Simulation summary

Q: What does DFT (r2SCAN) give for BaRhO6Cl [P312] (remark: doubtful: two programs disagree under PBEsol)?
A: The mean atomic volume is 13.7 Å^3/atom.

Task: estimate the HSE06@PBE result for orthorhombic Sn$_2$Pb$_2$GeSTe$_4$ [Imm2].
Answer: calculated lowest direct band-gap energy E$_{dir}$ 0.952 eV

Task: estimate the DFT (r2SCAN) result for monoclinic FeNbO$_4$ [P2/c] ((001) in-plane biaxial strain of +2%) (remark: doubtful: two programs disagree under PBEsol).
Answer: average electron effective mass 3.42 m0

Q: What does PBEsol+DMFT give for MgAg2MnO4 [P2/m]?
A: The highest long-lived on-site d-electron moment in the paramagnetic (PM) phase is 2.994 Bohr magnetons and the maximum instantaneous local moment of a d shell is 3.183 Bohr magnetons.

Q: What does r2SCAN+D3(BJ) give for triclinic SeO$_2$ [P1]?
A: The Hill shear modulus is 13.21 GPa, the isotropic Young's modulus in the Voigt–Reuss–Hill (VRH) scheme is 33.22 GPa and the Poisson's ratio ν$_H$ in the Hill approximation is 0.257.

Task: estimate the r2SCAN+D3(BJ) result for trigonal ordered PtSe$_{1.75}$Te$_{0.25}$ [P3m1].
Answer: E$_{form}$ -0.43 eV/atom

Task: estimate the DFT (LDA) result for tetragonal BaAg$_2$SnSe$_4$ [I$\bar{4}$2m].
Answer: density of states N(E) averaged over approximately E$_F$ ± 0.2 eV 0.032 states/eV per atom

Q: What does DFT (r2SCAN) give for tetragonal ZrTaRu$_2$ [P4/mmm] (ε_[100] = -1.2%, uniaxial)?
A: The density of states N(E) averaged over approximately E$_F$ ± 0.2 eV is 0.752 states/eV per atom, the average Fermi velocity is 3.792 10⁵ m/s, the ΔE vs. the undeformed cell is 2.353 meV atom⁻¹ and the stress along the uniaxial loading direction (positive for tension) is -3.805 GPa.

Q: What does M06-SX give for orthorhombic Au$_2$GeSe$_3$ [Cmc2$_1$]?
A: The calculated lowest direct band-gap energy E$_{dir}$ is 2.146 eV.

Q: What does WC give for monoclinic Nb$_2$MnTe$_4$ [C2/m] (↑↑↓ spin order)?
A: The maximum spin magnetic moment on a single atom is 3.695 Bohr magnetons and the E − E(FM start) is -17.32 meV per Mn atom.

Q: What does hybrid DFT (HSE06) give for orthorhombic Ni$_2$Ru$_7$ [Immm] (remark: doubtful: it includes the strain energy of another functional's geometry)?
A: The E$_{form}$ is 0.21 eV/atom.

Task: estimate the r2SCAN+SOC result for Sr2CrNbO6 [Fm-3m] (spins ferromagnetic).
Answer: maximum spin magnetic moment on a single atom 2.742 Bohr magnetons and maximum on-site orbital magnetic moment (absolute value) 0.026 Bohr magnetons